clean C54-TiSi2(001), surface Ti atom (bonded to 8 Si, and to Cl of the adsorbate; 0.1 Å above the adsorbate-free surface's top heavy atom; one of 3 alike) beside intact adsorbed BCl3, adsorption density 0.64 nm⁻² by PBEsol ΔSCF on r²SCAN+rVV10 geometries (remark: its lab check passed, but had no case like this; the thin slab distorts; the surface is metastable, as it has a lower form) → binding energy offset of the titanium 2p3/2 photoemission peak from the substrate's own peak 0.61 eV
bare TiN(100), Ti atom (bonded to 4 Cl, and to N of the surface) of intact adsorbed TiCl4, coverage 0.86 per nm² by PBEsol ΔSCF on r²SCAN+rVV10 geometries (remark: its lab check passed, but had no case like this; less sure for a transition metal in a compound) → binding energy offset of the titanium 2p3/2 photoemission peak from the substrate's own peak 0.08 eV